At the r2SCAN+rVV10 level, the reaction C2H5O* + H2 → EtOH + H* at a full inhibitor layer of ethanol (bound by EtOH → C2H5O* + ½ H2; 5.7 per nm²) on bare Ru(0001) (1.57 nm² cell) (remark: this method missed its lab check on layers' densities and losses) shows a reaction energy (from the separated reactants to the adsorbed products) of -0.86 eV, a reaction energy (from the separated reactants to the separated products) of -0.02 eV and a desorption energy of the gaseous product of 0.85 eV.
According to optB88-vdW//r2SCAN+rVV10, the reaction BuPO3H2 → C4H10O3P* + H* (by C-H scission; BuPO3H2 = butylphosphonic acid) on bare Mo(110) (1.12 nm² cell) (remark: not checked against measurements) has a reaction energy (from the separated reactants to the adsorbed products, with the surface annealed) of -2.16 eV.